{"compound": "dissociative electron attachment to gas-phase SnF4(OH2) producing SnF4⁻ and H2O", "method": "r²SCAN-D4//ωB97X-D3(BJ)", "remark": "not checked against measurements", "thermochemical threshold Eth(0 K) [eV]": -1.79}
{"compound": "gas-phase ion-pair formation e⁻ + CuH(acac) → CuH⁺ + acac⁻ + e⁻", "system": "acac: acetylacetonato", "method": "ωB97M-V//ωB97X-D3(BJ)", "remark": "not checked against measurements", "thermochemical threshold Eth(0 K) [eV]": 9.18}